Simulation summary

Formula, Symmetry, System, Functional, Remark, Result
Y4RuIr2(10-11) surface, "R-3m, rhombohedral", 8.1 Å thick film, BLYP, -, calculated band gap 0.00 eV
SnAsSe3, "R3m, rhombohedral", "sheet, 1 monolayer", DFT-LDA, doubtful, work function 5.08 eV
MgSn3O4, "C2/m, monoclinic", "sheet, number of layers: 2", r2SCAN+D3(BJ), -, ionization potential 4.82 eV
Bi2In3SbTe9, "Cm, monoclinic", "sheet, 1 monolayer", DFT-LDA, doubtful: it includes the strain energy of another functional's geometry, formation energy -0.17 eV per atom